* titanium diselenide, 2D form: WC (remark: doubtful) work function Φ 5.4 eV